DFT results

Q: What does r²SCAN give for orthorhombic NbSi (space group Pnma)?
A: The density is 6.54 g/cm³, the energy above competing phases is 60 meV/atom, the cohesive energy is 6.14 eV/atom and the states at Fermi level is 0.54 per eV per atom.